With ωB97X-D3(BJ), we obtain for gaseous InH3(NH3)⁻ (doublet, in loosely held pieces, anion of: amminetrihydridoindium) a shortest In–H distance of 1.789 Å and a distance between the indium and nitrogen atoms of 3.774 Å.